crystal & symmetry & system & functional & result \\
\hline
ordered In0.5Ga0.25Al0.25N & Amm2 & uniaxial [100] strain of -1% & revTPSS & strain-induced change in total energy 0.960 meV atom⁻¹; axial stress under uniaxial loading (tensile positive) -2.007 GPa \\
TiMoCo3Pt3 & P-4m2 & -1.5% biaxial strain in the (001) plane & PET-OMat-S (machine-learned potential) & strain-induced change in total energy 5.880 meV atom⁻¹; avg. in-plane stress (+ = tension) -4.661 GPa \\
Hf2CN4 & P-3m1 & +3% equibiaxial strain in (0001) & SCAN+rVV10 & strain-induced change in total energy 20.09 meV atom⁻¹; avg. in-plane stress (+ = tension) 8.834 GPa \\
SnBiSe3 & R-3 & +0.8% equibiaxial strain in (0001) & rev-vdW-DF2 & strain-induced change in total energy 0.805 meV atom⁻¹; avg. in-plane stress (+ = tension) 0.565 GPa \\
ordered In0.75Ga0.25As0.25Sb0.75 & R3m & -1.6% equibiaxial strain in (10-10) & PET-OMat-S (machine-learned potential) & strain-induced change in total energy 4.132 meV atom⁻¹; avg. in-plane stress (+ = tension) -1.264 GPa \\
Sb2AsS2 & C2/m & +0.75% equibiaxial strain in (001) & rVV10 & strain-induced change in total energy 0.589 meV atom⁻¹; avg. in-plane stress (+ = tension) 0.486 GPa \\
In6WO12 & R-3 & +0.8% equibiaxial strain in (10-10) & MACE-MPA-0 (machine-learned potential) & strain-induced change in total energy 1.150 meV atom⁻¹; avg. in-plane stress (+ = tension) 1.765 GPa \\
ordered Mg0.2Hg0.8S0.4Se0.6 & R3m & -2.25% equibiaxial strain in (0001) & BEEF-vdW & strain-induced change in total energy 6.843 meV atom⁻¹; avg. in-plane stress (+ = tension) -1.663 GPa \\
La3Li2Sn2 & Immm & -2.4% equibiaxial strain in (001) & PET-MAD-S 1.6 (machine-learned potential) & strain-induced change in total energy 7.498 meV atom⁻¹; avg. in-plane stress (+ = tension) -1.431 GPa \\
LiF2H & R-3m & +4.5% biaxial strain parallel to (11-20), zero out-of-plane strain & GGA-PBEsol & strain-induced change in total energy 15.71 meV atom⁻¹; avg. in-plane stress (+ = tension) 5.964 GPa \\
Cu4ZnCdSi2S4Se4 & P1 & -0.5% uniaxial strain along [010] & MACE-MPA-0 (machine-learned potential) & strain-induced change in total energy 0.107 meV atom⁻¹; axial stress under uniaxial loading (tensile positive) -0.325 GPa \\
KCN5O2 & Cc & -1% equibiaxial strain in (001) & r²SCAN & strain-induced change in total energy 0.508 meV atom⁻¹; avg. in-plane stress (+ = tension) -0.328 GPa \\